Q: What does PBEsol give for ZnCdLa2Sb2O2 in No. 115?
A: The average volume per atom is 21 A^3/atom.

Task: estimate the PBEsol result for Al4Y3GdO12 in No. 6.
Answer: net magnetization 0.3 Bohr magnetons per atom